double perovskite Ba2ScNbO6 [Fm-3m, No. 225], temperature: 300
functional: Boltzmann equation in PET-MAD, on a structure that the potential relaxed and DFT didn't
coherence fraction κC/κL at 300 K (MLIP, BTE): 7 %
MLIP-BTE ratio of four-phonon to total scattering for heat-conducting modes at T = 300 K: 11 %
phonon mean-free-path at a normalised accumulated thermal conductivity of 0.5 at 300 K (Peierls–Boltzmann equation, ML interatomic potential): 9.3 nm
BTE-calculated a-axis lattice thermal conductivity κL at T = 300 K using a machine learning potential (MLP): 7.23 W/(m K)
MLIP-BTE κl ∥ b at 300 K: 7.23 W/(m K)
κL along c at 300 K (MLIP-BTE): 7.23 W/(m K)